Simulation summary

the Ir-Mn compound Ir₄Mn (C2/m) (at 8 GPa) was studied in PBEsol+DMFT, where its largest lasting moment of a d shell in the paramagnet equals 1.981 μB, its largest instantaneous moment of a d shell equals 2.731 μB and its mass enhancement of the quasiparticles equals 2.488. the cesium rubidium nickel bromide CsRbNiBr₅ (Imm2) was studied in PBEsol+DMFT, where its largest lasting moment of a d shell in the paramagnet equals 1.090 μB and its largest instantaneous moment of a d shell equals 1.429 μB. Ni5Au2Sb (I4/mmm) was studied in PBEsol+DMFT, where its largest lasting moment of a d shell in the paramagnet equals 0.202 μB, its largest instantaneous moment of a d shell equals 0.997 μB and its mass enhancement of the quasiparticles equals 1.650. Within PBEsol+DMFT, the Co-Ga-Pb compound Co₄Ga₃Pb (P4/mmm) (on the lattice of Co4Ga3Ge) is found to have a largest lasting moment of a d shell in the paramagnet of 0.257 μB, a largest instantaneous moment of a d shell of 1.347 μB and a mass enhancement of the quasiparticles of 1.494. ordered Ba₀.₅Sr₀.₅RuO₃ (P6₃/mmc) (at 2 GPa) was studied in PBEsol+DMFT, where its largest lasting moment of a d shell in the paramagnet equals 0.684 μB, its largest instantaneous moment of a d shell equals 1.655 μB and its mass enhancement of the quasiparticles equals 1.768. Within PBEsol+DMFT, the scandium hafnium vanadium carbide ScHf₂VC₄ (P2/m) is found to have a largest lasting moment of a d shell in the paramagnet of 0.054 μB, a largest instantaneous moment of a d shell of 1.700 μB and a mass enhancement of the quasiparticles of 1.051. Within PBEsol+DMFT, the Ir-Co compound IrCo₅ (P-62m) is found to have a largest lasting moment of a d shell in the paramagnet of 0.720 μB, a largest instantaneous moment of a d shell of 1.627 μB and a mass enhancement of the quasiparticles of 1.962. Within PBEsol+DMFT, the Zr-Pt-Ni-Pd compound Zr₄Pt₂NiPd (Pm) (-0.8% biaxial strain in the (001) plane) is found to have a largest lasting moment of a d shell in the paramagnet of 0.045 μB, a largest instantaneous moment of a d shell of 1.042 μB and a mass enhancement of the quasiparticles of 1.025. Ba5Mn5O13 (P4/m) was studied in PBEsol+DMFT, where its largest lasting moment of a d shell in the paramagnet equals 3.862 μB and its largest instantaneous moment of a d shell equals 3.962 μB. Within PBEsol+DMFT, the Sc-Fe-Co-Al compound Sc₂Fe₂CoAl (C2/m) (-1% biaxial strain in the (100) plane) is found to have a largest lasting moment of a d shell in the paramagnet of 1.111 μB, a largest instantaneous moment of a d shell of 2.021 μB and a mass enhancement of the quasiparticles of 2.317. the V-Mn-Al compound VMnAl₂ (P4/mmm) (+3% biaxial strain in the (001) plane) was studied in PBEsol+DMFT, where its largest lasting moment of a d shell in the paramagnet equals 2.217 μB and its largest instantaneous moment of a d shell equals 2.724 μB. TiCo4Ir3 (I4/mmm) (at 9 GPa) was studied in PBEsol+DMFT, where its largest lasting moment of a d shell in the paramagnet equals 0.753 μB, its largest instantaneous moment of a d shell equals 1.598 μB and its mass enhancement of the quasiparticles equals 1.975. Within PBEsol+DMFT, the Co-Ag-Cu compound Co₂AgCu (Cm) is found to have a largest lasting moment of a d shell in the paramagnet of 1.155 μB, a largest instantaneous moment of a d shell of 1.717 μB and a mass enhancement of the quasiparticles of 3.377. the titanium tantalum chromium boride Ti₄TaCrB₄ (P3m1) was studied in PBEsol+DMFT, where its largest lasting moment of a d shell in the paramagnet equals 1.092 μB, its largest instantaneous moment of a d shell equals 2.200 μB and its mass enhancement of the quasiparticles equals 1.555. NiPrRhSbSn (P4/nmm) was studied in PBEsol+DMFT, where its largest lasting moment of a d shell in the paramagnet equals 0.118 μB, its largest instantaneous moment of a d shell equals 1.173 μB and its mass enhancement of the quasiparticles equals 1.123. the barium palladium fluoride BaPdF₅ (Immm) (+1% biaxial strain in the (001) plane) was studied in PBEsol+DMFT, where its largest lasting moment of a d shell in the paramagnet equals 0.881 μB and its largest instantaneous moment of a d shell equals 1.160 μB. Within PBEsol+DMFT, the Ta-Co compound Ta₂Co (I4/mcm) (-0.8% uniaxial strain along [001]) is found to have a largest lasting moment of a d shell in the paramagnet of 0.089 μB, a largest instantaneous moment of a d shell of 1.435 μB and a mass enhancement of the quasiparticles of 1.076. CrCuGa₂Ir₂Ti₂ (P-4m2) (+0.5% uniaxial strain along [100]) was studied in PBEsol+DMFT, where its largest lasting moment of a d shell in the paramagnet equals 1.447 μB, its largest instantaneous moment of a d shell equals 2.382 μB and its mass enhancement of the quasiparticles equals 2.135. the Sc-Mn-Pt compound ScMn₃Pt₁₂ (P4/mmm) was studied in PBEsol+DMFT, where its largest lasting moment of a d shell in the paramagnet equals 3.918 μB and its largest instantaneous moment of a d shell equals 4.029 μB. La2TiZnAs2O2 (P-4m2) (-1.5% uniaxial strain along [100]) was studied in PBEsol+DMFT, where its largest lasting moment of a d shell in the paramagnet equals 0.468 μB, its largest instantaneous moment of a d shell equals 1.696 μB and its mass enhancement of the quasiparticles equals 1.338. the ruthenium niobium chromium nitride RuNb₃CrN₅ (Imm2) was studied in PBEsol+DMFT, where its largest lasting moment of a d shell in the paramagnet equals 2.847 μB and its largest instantaneous moment of a d shell equals 3.097 μB. the Hf-Cr-Zn compound Hf₂CrZn (P4/mmm) was studied in PBEsol+DMFT, where its largest lasting moment of a d shell in the paramagnet equals 0.669 μB, its largest instantaneous moment of a d shell equals 2.016 μB and its mass enhancement of the quasiparticles equals 1.341. the tantalum cobalt boride TaCo₂B₄ (Immm) was studied in PBEsol+DMFT, where its largest lasting moment of a d shell in the paramagnet equals 0.083 μB, its largest instantaneous moment of a d shell equals 1.416 μB and its mass enhancement of the quasiparticles equals 1.229. Within PBEsol+DMFT, NbCo2 (P63/mmc) (-0.8% biaxial strain in the (0001) plane) is found to have a largest lasting moment of a d shell in the paramagnet of 0.277 μB, a largest instantaneous moment of a d shell of 1.750 μB and a mass enhancement of the quasiparticles of 1.403.